Simulation summary

Li₆MgCl₈ (No. 225) by DFT (LDA) => computed band gap 6.09 eV
GaAlSbBi (No. 156) by WC => computed band gap 0.00 eV
ordered In₀.₅Ga₀.₅Te (No. 23), biaxially strained by +1.6% in the (001) plane by DFT-PBE => computed band gap 0.00 eV
ordered Ge₀.₅Si₀.₅O₂ (No. 65), +2.4% [100] uniaxial strain by DFT-r2SCAN => computed band gap 3.94 eV
Ba₃ZrTi₂O₉ (No. 65), +3% [100] uniaxial strain by DFT-PBE => computed band gap 1.91 eV
Ti₃Pt₃GeSi₂ (No. 189), biaxially strained by +2% in the (0001) plane by DFT-PBE => computed band gap 0.00 eV
wurtzite-stannite MgCu₂SiSe₄, -1.5% [100] uniaxial strain by DFT-r2SCAN => computed band gap 1.36 eV
SrMnCoAs₂ (No. 119), biaxially strained by +1.6% in the (001) plane by RPBE => computed band gap 0.00 eV
SrCaSn2O6 (Pmma), Pmma order with 67% unlike pairs by DFT-HSE06 => computed band gap 3.61 eV
SnGe₂Si₃N₈ (No. 6), at a pressure of 15 GPa by DFT-PBEsol => computed band gap 2.22 eV
Ba₃AlAs₃ (No. 64) by PBE+D3(BJ) => computed band gap 0.68 eV
ordered Sn₀.₅Si₀.₅C (No. 160), biaxially strained by +0.8% in the (0001) plane by PBE0@PBE => computed band gap 2.41 eV